Calculated properties

- ZnAlBO4 [I-4], at 8 GPa: HSE06 hybrid DFT computed band gap Eg 6.33 eV
- cubic GaBeB [No. 216]: r2SCAN+SOC computed band gap Eg 0.00 eV
- orthorhombic AlCuTi2 [No. 38]: HSE06 hybrid DFT computed band gap Eg 0.00 eV
- tetragonal BiIn2Pt4Ti4Sb [No. 82], under uniaxial strain of +4.5% in the [110] direction, other dimensions fixed: HSE06 hybrid DFT computed band gap Eg 1.04 eV